| compound | space group | theory | mean Nb–neighbor distance (10 nearest neighbors) [Å] |
|---|---|---|---|
| TaNb2Ge6 | C222, #21 | DFT-PBE | 2.812 |
| HfNbTa4Si12 | I222, #23 | DFT-r2SCAN | 2.706 |